Calculated properties

DFT (PBEsol) gives MgCd3STe3 [R3m] a mh* (harmonic average over directions) of 0.190 mₑ, an isotropic shear modulus μ (Hill approximation) of 13.58 GPa, a Young's modulus (Voigt–Reuss–Hill average) of 36.85 GPa, a C11 of 64.68 GPa and a C12 of 32.68 GPa.
HSE06 hybrid DFT predicts that RbGeVCl₆ [P312, No. 149] (remark: doubtful) has a mh* (harmonic average over directions) of 3.055 mₑ.
HSE06 hybrid DFT gives Rb₆BiAsS₈ [P4̄3m, No. 215] (remark: doubtful) a mh* (harmonic average over directions) of 2.924 mₑ.
DFT (PBEsol) gives Cs₃RbBr₄F₄ [Amm2, No. 38] (remark: doubtful) a mh* (harmonic average over directions) of 2.792 mₑ.
DFT (PBEsol) gives CsHgBrCl₂ [P2₁/m, No. 11] a mh* (harmonic average over directions) of 1.085 mₑ, an isotropic shear modulus μ (Hill approximation) of 3.42 GPa, a Young's modulus (Voigt–Reuss–Hill average) of 8.89 GPa, a highest phonon frequency at q = 0 for the cell used in the calculation of 262.3 cm^-1, a Poisson's ratio (Voigt–Reuss–Hill average) of 0.301 and a polycrystalline longitudinal sound velocity of 1.647 km s⁻¹.
r2SCAN meta-GGA predicts that Ba₂CaB₂Se₃S₃ [P1, No. 1] (remark: doubtful) has a mh* (harmonic average over directions) of 0.747 mₑ.
BLYP gives Ba2SnPb3Te6 [Cm] a mh* (harmonic average over directions) of 0.287 mₑ.
HSE06 hybrid DFT predicts that Li2TlAsSe2S2 [Fmm2] (remark: doubtful) has a mh* (harmonic average over directions) of 0.473 mₑ.
vdW-DF-cx gives an isolated sheet of MgWO₄ [C2/c, No. 15] (layer count 2) a mh* (harmonic average over directions) of 1.010 mₑ.
r2SCAN meta-GGA gives Cs₃Ag₃As₂ [R3̄m, No. 166] a mh* (harmonic average over directions) of 1.022 mₑ, an isotropic shear modulus μ (Hill approximation) of 7.80 GPa, a Young's modulus (Voigt–Reuss–Hill average) of 20.85 GPa, a C11 of 32.33 GPa, a C12 of 11.71 GPa and a C13 of 16.50 GPa.
r2SCAN meta-GGA predicts that K2NaBi [P63/mmc] has a mh* (harmonic average over directions) of 0.616 mₑ.
MGGAC gives ordered SnS₀.₅Se₁.₅ [Pmn2₁, No. 31] a mh* (harmonic average over directions) of 0.560 mₑ.